1. MgZnO₂, Pmc2₁ phase, with 6.25% of Mg replaced by Ga (1.3 × 10^21 cm^-3), ordered alloy, neutral dopants in a periodic supercell, undoped r2SCAN lattice parameters, without SOC: HSE06 on r2SCAN geometries (remark: not checked against measurements) dopant scattering potential for electrons (rms matrix element times cell volume, between states 0.74 Å⁻¹ apart and 1.26 eV from the band edge) 86 eV Å³
2. In2O3 (Ia-3) with La on 1.56% of the In sites (4.8×10²⁰ cm⁻³), periodic array of neutral dopants, site beside 6 O, at the undoped r2SCAN lattice, site symmetry 2, no spin-orbit coupling: DFT-r2SCAN (remark: not checked against measurements; another form is close in energy, and other methods may prefer it) dopant scattering potential for electrons (rms matrix element times cell volume, between states 0.54 Å⁻¹ apart and 0.99 eV from the band edge) 52 eV Å³
3. In₂O₃ (cubic, Ia-3) with a substitutional Y content of 4.8×10²⁰/cm³ (1.56% of In lattice sites), charge-neutral periodic doping, site bonded to 6 oxygen atoms, cell fixed to the undoped r2SCAN lattice, dopant site symmetry 2, no spin-orbit interaction: DFT-r2SCAN (remark: not checked against measurements; another form is close in energy, and other methods may prefer it) dopant scattering potential for electrons (rms matrix element times cell volume, between states 0.54 Å⁻¹ apart and 0.99 eV from the band edge) 56 eV Å³
4. hexagonal ZnO (P63mc) with P substituting for 2.78% of the Zn atoms (1.2×10²¹ cm⁻³), periodic array of neutral dopants, undoped r2SCAN lattice, site symmetry m, no SOC: LAK on r2SCAN geometries (remark: not checked against measurements; another form is close in energy, and other methods may prefer it) dopant scattering potential for electrons (rms matrix element times cell volume, between states 0.60 Å⁻¹ apart and 1.05 eV from the band edge) 140 eV Å³
5. chlorine-doped 2H-MoS₂ (P63/mmc) at a doping concentration of 2.3×10²¹ cm⁻³ (6.25% of S sites), bulk van der Waals crystal, ordered neutral dopants, lattice fixed at undoped-host r2SCAN+rVV10 values, 3m site, without spin-orbit coupling: r2SCAN on r2SCAN+rVV10 geometries (remark: not checked against measurements; another form is close in energy, and other methods may prefer it; its carriers are neither clearly free nor bound) dopant scattering potential for electrons (rms matrix element times cell volume, between states 1.14 Å⁻¹ apart and 0.02 eV from the band edge) 35 eV Å³
6. R3m InGaZnO₄ with 11.1% of the In atoms replaced by Te (1.4×10²¹ cm⁻³), crystal with separate Ga and Zn layers, neutral dopants in a periodic supercell, undoped r2SCAN lattice parameters, Cs site symmetry, without SOC: DFT-r2SCAN (remark: not checked against measurements; another form is close in energy, and other methods may prefer it) dopant scattering potential for electrons (rms matrix element times cell volume, between states 0.73 Å⁻¹ apart and 1.51 eV from the band edge) 110 eV Å³
7. InGaZnO₄ (space group R3m) with 6.25% Sr substitution on the Zn sublattice (7.7×10²⁰ cm⁻³), crystal with separate Ga and Zn layers, neutral dopants in a periodic supercell, undoped r2SCAN lattice parameters, Cs site symmetry, without SOC: DFT-r2SCAN (remark: not checked against measurements) dopant scattering potential for electrons (rms matrix element times cell volume, between states 0.60 Å⁻¹ apart and 1.09 eV from the band edge) 25 eV Å³